Calculated properties

DFT-r2SCAN run on low-density amorphous InGaZnO4 (4.75 g/cm³), O atom (bonded to 2 In and 1 Zn; 3.24 Å from the defect) at interstitial H (charge -1; as H on metal; nearest metals Ga at 1.6 Å, In at 2.2 Å, Zn at 3.5 Å, Zn at 3.8 Å and In at 4.0 Å) (remark: not checked against measurements; a learned potential made the glass; usually not the lowest form at this charge; without the cell's charged background, about 0.2 eV higher per unit of positive charge; with the core hole its sign may differ) finished: initial-state O 1s binding-energy shift (relative to its element's mean in the defect-free film) = -0.59 eV, initial-state O 1s binding-energy shift (relative to the same atom without the defect) = -0.08 eV